## extra Sr atom in porous OSG (SiCOH) with CH3:Si = 2:3, charge state +2, averaged over cells
HSE06 on r2SCAN geometries results
remark: not checked against measurements; the glass is a bond-switching model
effective migration barrier over 10 Å, measured from the lowest site: 1.28 eV

## adsorbate-free (111) surface of CoSi2 with Si/Co/Si as its top three atomic layers, C atom (bonded to 3 H and Si; one of 3 alike) of intact adsorbed SiMe3(OH), adsorbed at a surface density of 0.91 × 10¹⁴ per cm²
PBEsol ΔSCF on r2SCAN+rVV10 geometries results
remark: not checked against measurements; the hole is probably overscreened in this small cell
core-level C 1s binding-energy shift (relative to C bonded to 3 H and Si in gaseous SiMe3(OH), after adding the adsorbate-free surface's work function): -0.09 eV

## SiH2OC(CF3)(CHC(CF3)(O))* → hfac* + SiH2* on Ir(100), hfac: hexafluoroacetylacetonate
rev-vdW-DF2 results
remark: not checked against measurements
energy of reaction with all species adsorbed separately: -0.18 eV

## homogeneous gas reaction in which TiBr4 and TiCl4 swap ligands to yield TiBr3Cl and TiBrCl3
PBE0-D3(BJ)//ωB97X-D3(BJ) results
remark: not checked against measurements
enthalpy of the singlet transition state for step 1 of 2 relative to the separated reactants at 298 K: 10.3 kJ mol⁻¹

## HfZrO4 (Pc), La on Zr's site next to Ti on Hf's site, polar orthorhombic phase, Hf and Zr in alternate (001) planes, charge -2, spin 1/2, about C1 symmetry, nucleus: O with 1 Hf at 2.08 Å, 2 Zr at 2.08 to 2.19 Å and 1 Ti at 2.48 Å, 2.48 Å from the atom with the most spin
DD-PBE0 on HSE06 geometries results
isotropic hyperfine interaction with the oxygen-17 nucleus: -2.94 MHz
anisotropic ¹⁷O hyperfine coupling constant b (A∥ = a + 2b): -0.96 MHz
electric quadrupole interaction constant eQV_zz/h of O-17: -1.19 MHz
Voronoi spin population of the atom: 0.009 electrons

## near-interfacial O_i defect in an a-HfO2/a-In3GaZn2O8 stack, located 0.5 Å from interface 2 within a-In3GaZn2O8, at q = 0 bonded to 1 Hf + 1 O + 2 Zn, at q = -2 bonded to 2 Hf + 1 Zn
TASK results
remark: one site in one model; shallow levels aren't counted; includes a wider rearrangement of the stack; the defect moves or rebonds away from this site
stable charge state q at EF = EV (amorphous In3GaZn2O8): 0.00 e
thermodynamically stable charge state for EF at the a-In3GaZn2O8 CBM: -2 e

## ZnF2(110) with a single ZnF2 unit added, ligand transfer F* + HCl → Cl* + HF, which hands Cl to the added Zn atom (originally bonded to 5 F), 1.65 nm² supercell
rev-vdW-DF2//r2SCAN+rVV10 results
remark: not checked against measurements
ΔE of the deepest bound state found vs. the separated reactants: -1.17 eV

## AlN, C_N-Li_Al, charge 0, spin 1/2, about Cs symmetry, nucleus: N with 4 Al at 1.88 to 1.92 Å, 3.3 Å from the atom with the most spin, mean of 2 alike
r2SCAN on HSE06 geometries results
remark: this charge is never the stable one; the sign means little, as η is near 1
¹⁴N NQCC: -0.52 MHz

## ordered In0.5Al0.5P (P-4m2), F_P defect
HSE06 hybrid DFT results
remark: a charge may not be stable; a further charge may be stable
lowest stable charge state q: -2 e

## gas-phase dissociation PH2(hmds)⁻ (in loosely held pieces) → PH(hmds)⁻ + H, hmds: bis(trimethylsilyl)amido
ωB97M-V//ωB97X-D3(BJ) results
remark: not checked against measurements; the ion is at best metastable
dissociation energy at 0 K: 1.58 eV

## the aqueous oxidation of the Si-Si bond of SiH2-Si on an edge of a ten-atom cage cut from silicon and capped with H, as on a (100) face (a cluster model of silicon) by H2O2 with F⁻, 3 further explicit waters, etchant at 1 mol/L, its parts already together, multistep oxidation
PBE0-D3(BJ)/SMD//B3LYP-D4 results
remark: this method missed its lab check; the change with temperature is unreliable
log10 of the Eyring rate constant per bond (s⁻¹) at 80 °C and 1 M preassociated etchant: -2.3

## an SnS-type monolayer of PbSnSeTe (Sn and Te above, Pb and Se below), in a form with no polar shift, on its own relaxed lattice
r2SCAN+rVV10 results
remark: not checked against measurements
energy difference ΔE relative to the polar phase: 1.52 meV per 4-atom cell

## free-standing (110)-cut membrane of rutile-structured GeO2 (P42/mnm) comprising 8 cationic layers, before adsorption
r2SCAN+rVV10 results
remark: not checked against measurements; the k-mesh can miss a band edge
electron affinity E_vac − EC (bulk EC, avg. of both faces): 6.01 eV

## the gas-phase protolysis Ti(N(CH3)2)2Cl2 + CH3OH → Ti(N(CH3)2)2(CH3O)Cl + HCl
r2SCAN-D4//ωB97X-D3(BJ) results
remark: the same calculation in ωB97M-V missed its lab check on transition metals' reaction enthalpies
enthalpy of reaction at 298 K: 16.7 kJ mol⁻¹

## cubic BAs (F-43m), As on B's site next to As on B's site, in its lowest form at each charge
HSEsol results
remark: not checked against measurements
V_rel (q = 0): 32.1 Å3
(dE_f/dε_∥)_min over orientations, (001) biaxial strain, tension positive, q = 0: -512 meV/%
max. slope of formation energy vs. (001) biaxial tensile strain across orientational variants of the defect, charge 0: -340 meV/%
strain derivative of the defect formation energy for uniaxial stress along [110] (tensile strain positive), charge state 0, minimum over defect orientations: -253 meV/%
strain derivative of the defect formation energy for uniaxial stress along [110] (tensile strain positive), charge state 0, maximum over defect orientations: -117 meV/%

## a shorted capacitor of polar (Pca21) Hf0.5Zr0.5O2 (001) between Ti-ended TiN(111) electrodes, 8 cation planes thick, ordered alloy, rock-salt TiN strained to fit the film, single domain, polarization counted from cubic fluorite, with Ga in place of all the outermost cations and 1/2 O removed for each outermost cation at its top interface, polarized away from the top interface
HSE06 band edges on the r2SCAN+rVV10 line-up results
remark: this method missed its lab check; an interface reacted; the film became distorted at an interface
n-type Schottky barrier with polarisation pointing away from the interface: 2.57 eV
electron barrier Φe at the interface with positive bound polarization charge: 0.80 eV
p-type SBH (polarization away from the interface): 3.23 eV
hole Schottky barrier height with polarization pointing toward the interface: 4.99 eV